{"formula": "α-quartz SiO2", "sg": "P3221", "case": "C on O's site next to Hf on Si's site", "xc": "hybrid DFT (HSE06)", "remark": "C_O–Hf_Si(-2) has rearranged away from the named sites; shallow levels aren't counted", "lowest stable charge state q_min [e]": -2}
{"formula": "ferroelectric orthorhombic hafnia", "case": "(F(O) + Zr(Hf)) complex", "xc": "hybrid DFT (HSE06)", "remark": "some electrons of F_O–Zr_Hf(-3) may be the host's own; shallow levels aren't counted", "lowest stable charge state q_min [e]": -3}
{"formula": "HZO (HfZrO4)", "sg": "Pc", "case": "(F(O) + V(Zr)) complex, compositionally ordered alloy", "xc": "hybrid DFT (HSE06)", "remark": "F_O–v_Zr can rearrange into a lower defect; shallow levels aren't counted", "lowest stable charge state q_min [e]": -3}
{"formula": "monoclinic zirconium dioxide", "case": "(Ca(Zr) + Sr(Zr)) complex", "xc": "hybrid DFT (HSE06)", "remark": "shallow levels aren't counted", "lowest stable charge state q_min [e]": -4}